In2GaAlS6 (space group P-6m2), at 0.5 GPa / LAK / CBM effective mass: 0.21 m_0
tin dioxide, 2D sheet, +2% uniaxial strain in its plane, at right angles to a shortest lattice vector, other dimensions held / vdW-DF2 / CBM effective mass: 0.35 m_0
InGa2N3 (space group Cm, monoclinic) / PBE+D3 / CBM effective mass: 0.09 m_0
ordered AlAs0.5Sb0.5 (space group F-43m, cubic) / DFT-LDA / CBM effective mass: 0.08 m_0
ordered MgI0.5Br1.5, 2D sheet / DFT (PBEsol) / CBM effective mass: 0.32 m_0
GaAl2N3 (space group Immm), -0.8% uniaxial strain along [100] / DFT-LDA / CBM effective mass: 0.38 m_0
YSc2InN4 (space group R3m, rhombohedral), -0.75% biaxial strain in the (0001) plane / r2SCAN meta-GGA / CBM effective mass: 0.43 m_0
hafnium silicate (space group F-43m, cubic), -1% biaxial strain in the (111) plane / DFT (PBE) / CBM effective mass: 0.65 m_0
ordered K0.5Na0.5I (space group R-3m, rhombohedral) / DFT (PBE) / CBM effective mass: 0.30 m_0
ZnCdGaIn3O8 (space group R3m, rhombohedral) / DFT (PBEsol) / CBM effective mass: 0.18 m_0
TiSiO4 (space group P63mc), on the lattice of SnSiO4 / DFT-LDA / CBM effective mass: 3.04 m_0
ordered CuCl0.5Br0.5 (space group P3m1, trigonal) / optB88-vdW / CBM effective mass: 0.14 m_0
GeSi2 (space group I-4m2, tetragonal) / DFT (PBEsol) (remark: doubtful) / CBM effective mass: 0.26 m_0
Rb2CsScF6 (space group I4/m), +2.4% biaxial strain in the (110) plane / r2SCAN meta-GGA / CBM effective mass: 0.52 m_0
ordered Ga1.5Al0.5O3 (space group R3, rhombohedral), +3.6% uniaxial strain along [11-20] / DFT (PBEsol) / CBM effective mass: 0.26 m_0
orthorhombic germanium monosulfide (space group Pnma, orthorhombic), +3.6% biaxial strain in the (100) plane / rev-vdW-DF2 / CBM effective mass: 0.31 m_0
copper iodide (space group P3m1, trigonal), +2% biaxial strain in the (0001) plane / PBE+D3 / CBM effective mass: 0.22 m_0 [lab value: unstrained CuI (F-43m): electron mass = 0.3 m_e (from emission band temperature shift, exciton-electron collision emission)]
ordered Mg0.75Cd0.25O (space group Cm, monoclinic), at 6 GPa / GLLB-SC / CBM effective mass: 0.42 m_0
MgSn2O5 (space group Cmcm, orthorhombic), +1% uniaxial strain along [010] / DFT (PBE) / CBM effective mass: 0.27 m_0
Ge2SiN4 (space group Pm, monoclinic) / r2SCAN meta-GGA / CBM effective mass: 0.33 m_0
BaPbHf2O6 (space group Amm2, orthorhombic) / DFT (PBE) / CBM effective mass: 0.91 m_0
AgCuBr2 (space group P3m1) / DFT (PBE) / CBM effective mass: 0.14 m_0
TiSiC2 (space group P6_3mc, hexagonal) / r2SCAN meta-GGA / CBM effective mass: 0.66 m_0
Sr2ZrO4 (space group Pbam, orthorhombic), +0.5% biaxial strain in the (010) plane / DFT (PBE) / CBM effective mass: 0.72 m_0
MgZn2S3 (space group P3m1, trigonal) / rSCAN / CBM effective mass: 0.21 m_0
Mo2SSe3 (space group P3m1), +2% biaxial strain in the (0001) plane / PBE+D3(BJ) / CBM effective mass: 0.69 m_0
Ge4N4OS (space group Cm, monoclinic), +2% uniaxial strain along [010], other dimensions held / PBE+D3 / CBM effective mass: 0.29 m_0
barium metaplumbate (space group Imma, orthorhombic), -1.5% uniaxial strain along [100], other dimensions held / GLLB-SC (remark: doubtful: the differences between the cells may be largely numerical noise or rounding) / CBM effective mass: 0.40 m_0
SnSSe (space group Cc, monoclinic), +1.6% uniaxial strain along [010] / DFT-LDA / CBM effective mass: 0.26 m_0
ScInN2 (space group P4/mmm) / r2SCAN meta-GGA / CBM effective mass: 0.13 m_0
AlB4N5 (space group R3m, rhombohedral), +2% biaxial strain in the (10-10) plane, other dimensions held / DFT (PBEsol) (remark: doubtful) / CBM effective mass: 0.51 m_0
cesium fluoride, 2D sheet, on the lattice of TlF / r2SCAN meta-GGA (remark: doubtful) / CBM effective mass: 0.96 m_0